First-principles data

Cd₂Au₄Ca(100) (I4/mmm, No. 139), 3.5 Å thick | HSE | theoretical E_gap: 0.00 eV
CaTi2Ga4 (I4/mmm), neutral Ga interstitial, 28-atom cell, from the pure elements | r²SCAN+rVV10 | defect formation enthalpy ΔH_f: 2.56 eV
Cu₃PdLa₂Ge₄ (P4̄m2, No. 115), neutral Cu-on-La antisite defect (Cu(La)), 30-atom supercell, elemental reference states | r²SCAN+SOC (remark: doubtful: it includes the strain energy of another functional's geometry) | defect formation enthalpy ΔH_f: 4.85 eV
CsHgInCl6 (P312), (11-20) surface, 6.8 Å film | GGA-PBEsol | electron affinity χ: 4.15 eV
CdCaBa (P2₁/m, No. 11) | HSE | theoretical E_gap: 0.00 eV
YRhSb (F-43m), (110) surface, 11.4 Å film | GGA-PBEsol | surface energy: 1.17 J m⁻²
VTi₃C₃(001) (Cmcm, No. 63), 4.3 Å thick | PET-MAD-S 1.6 (machine-learned potential) | surface energy: 2.01 J m⁻²
AuRbSe(100) (Cmcm, No. 63), 10.1 Å thick | HSE | IP: 4.68 eV
CoFe₂B₂(101) (P4/mbm, No. 127), 5.0 Å thick | BEEF-vdW (remark: doubtful: it includes the strain energy of another functional's geometry) | surface energy: 2.89 J m⁻²
MgHfPt2Bi2 (I-42d) | r²SCAN-L (remark: doubtful: it includes the strain energy of another functional's geometry) | enthalpy of formation: -0.62 eV per atom
AlIn₂ScN₄ (Amm2, No. 38), Hf replacing Sc (Hf(Sc)), 1 out of 4 | vdW-DF3-opt1 (remark: doubtful: it includes the strain energy of another functional's geometry) | substitution energy: 0.45 eV
Hf3TaRu4 (P4/mmm), Zr substituting for Hf (site 2 of 2), 1 in 12 | r²SCAN | density of electronic states g(E) within roughly 0.4 eV on either side of the Fermi level: 0.571 states/eV per atom